[r2SCAN] η-Nb3Fe3N(100) surface, outermost layer a half layer of Nb, subsurface Nb: electron work function = 3.4 eV
[r2SCAN] Ba3LaPt2O9(001) surface (C2/c, monoclinic), outermost layer La, subsurface O: electron work function = 2.3 eV
[r2SCAN] Ti9O2N4(10-10) surface (P-3c1, trigonal), outermost layer Ti3O2, subsurface Ti3N2: electron work function = 3.4 eV
[r2SCAN] Li2Sr3(101) surface (P4_2/mnm, tetragonal), outermost layer Sr, subsurface Li: electron work function = 2.6 eV
[r2SCAN] MnV5O12(001) surface (C2, monoclinic), outermost layer O, subsurface O and O: electron work function = 6.5 eV
[r2SCAN] Hf3TiSi4(100) surface (Pm, monoclinic), outermost layer HfSi, subsurface HfSi and TiSi: electron work function = 3.7 eV
[r2SCAN] Ca3Ni4In4(100) surface (I-43m, cubic), outermost layer 2 Ni, subsurface 2 In: electron work function = 4.1 eV
[r2SCAN] Zr5C4N (R-3m), (10-11) surface, ending in half a plane of C over Zr, C, Zr, C, Zr and C: electron work function = 3.9 eV
[r2SCAN] Ti3MoN4(310) surface (Pm-3m, cubic), outermost layer TiMoN2, subsurface Ti2N2: electron work function = 3.5 eV
[r2SCAN] NbNiB2(100) surface (Pnma, orthorhombic), outermost layer Nb, subsurface B: electron work function = 4.1 eV
[r2SCAN] La6In2CO (Fm-3m), (100) surface, ending in La4CO over La2In2: electron work function = 2.7 eV
[r2SCAN] Ti2GeC MAX phase(10-11) surface, outermost layer Ti, subsurface C: electron work function = 3.3 eV